Computed values

When SrPb4Se4S in Immm is calculated with DFT-HSE06, the energy relative to the composition-weighted average of SrPb4Se5 and SrPb4S5 in their Immm forms is 1.755 meV per atom.